We ran r2SCAN+rVV10 on MoCl5 adsorbed on a full inhibitor layer of pyrrole (bound by pyrrole + OH* → C4H4N* + H2O; 2.7 per nm²), less one molecule per cell, on amorphous Al2O3 surface with an OH density of 7.2 nm⁻² (slab cell with a surface area of 1.11 nm²) (remark: one patch of a glass that a learned potential made; the slab has a lower form) and found that its shortest distance from the molecule's Cl to the surface's H is 2.54 Å, its shortest distance from the molecule's Mo to the surface's O is 2.31 Å, its shortest distance from the molecule's Cl to the surface's Al is 2.33 Å, its height of the precursor Mo atom above the topmost heavy atom of the undisturbed layer is -0.2 Å and its q_Bader of the adsorbed molecule is -0.75 e. We ran r2SCAN+rVV10 on HfCl4 adsorbed on a full inhibitor layer of HCOOH (bound by HCOOH + OH* → CHO2* + H2O; 4.1 per nm²), less one molecule per cell, on amorphous SiO2 with 4.1 OH per nm² (1.45 nm² cell) (remark: one patch of a glass that a learned potential made; the slab has a lower form) and found that its shortest distance from the molecule's Cl to the surface's H is 2.12 Å, its nearest-neighbour distance from the molecule's Hf to inhibitor O is 2.24 Å, its height of the precursor Hf atom above the topmost heavy atom of the undisturbed layer is 1.2 Å and its q_Bader of the adsorbed molecule is -0.04 e. We ran r2SCAN+rVV10 on trichloro(cyclopentadienyl)hafnium adsorbed on a full inhibitor layer of (dimethylamino)trimethylsilane (bound by SiMe3(NMe2) + H* → SiC3H9* + C2H7N; 2.5 per nm²) on amorphous HfO2 surface with an OH density of 6.7 nm⁻² (slab cell with a surface area of 1.19 nm²) (remark: one patch of a glass that a learned potential made) and found that its shortest distance from the molecule's Cl to the surface's H is 2.74 Å, its height of the precursor Hf atom above the topmost heavy atom of the undisturbed layer is 0.1 Å and its q_Bader of the adsorbed molecule is 0.00 e. When trichloro(cyclopentadienyl)hafnium adsorbed on a full inhibitor layer of acetic acid (bound by AcOH + NH2* → C2H3O2* + NH3; 4.3 per nm²) on a-Si3N4 with 4.3 NH2/nm² and 4.3 NH/nm² (slab cell with a surface area of 1.16 nm²) is calculated with r2SCAN+rVV10 (remark: one patch of a glass that a learned potential made; the slab has a lower form), the shortest distance from the molecule's Cl to the surface's H is 2.30 Å, the shortest distance from the molecule's Hf to the surface's N is 2.58 Å, the nearest-neighbour distance from the molecule's Hf to inhibitor O is 2.17 Å, the height of the precursor Hf atom above the topmost heavy atom of the undisturbed layer is -0.3 Å and the q_Bader of the adsorbed molecule is -0.07 e.